Simulation summary

With HSE06, we obtain for SrCuF4 (space group I4/mcm) a magnetic moment per atom of 0.2 μ_B/atom.